Simulation summary

With r²SCAN+SOC, we obtain for Y2ScIrGa3SnGe (space group No. 6) an E_f of -0.82 eV/atom.
With r²SCAN+D3(BJ), we obtain for a neutral S vacancy (next to 2 Ti and 1 V) in V2TiMoS8 (space group Pmm2) (24-atom cell) a mean outward relaxation of the nearest neighbours around the defect of 0.221 Å and a max. displacement of host atoms of 0.559 Å.
Calculations on La2Ta2O5Se2 (space group No. 139) with DFT-PBEsol yield a bulk modulus B of 125 GPa.
With DFT-PBEsol, we obtain for a Ti substitutional on As in Fr2NaAsBr6 (space group No. 225) (site fraction 1/4) (remark: doubtful: the run may have ended in a false, metastable or unconverged electronic or spin state) a calculated maximum bandgap in the neighbourhood of the Fermi energy of 2.044 eV and a calculated HOMO-LUMO gap of 0.000 eV.
With SCAN+rVV10, we obtain for Ba3Mg6Pt3AgAu2 (space group No. 42) a volume of 23.3 Å^3/atom.
Calculations on a (110) slab of ZrTi2V2N5 (space group No. 139) (thickness t = 4.2 Å) with r²SCAN+rVV10 yield a work function Φ of 2.79 eV.
Calculations on a (001) slab of Au2CuSn4 (space group No. 12) (thickness t = 11.7 Å) with PET-OMAD-S (machine-learned potential) yield a surface energy σ of 0.53 J/m^2.
With DFT-PBEsol, we obtain for Mg2HfSnO6 (space group No. 146) a calculated maximum bandgap in the neighbourhood of the Fermi energy of 3.831 eV and a calculated HOMO-LUMO gap of 3.831 eV.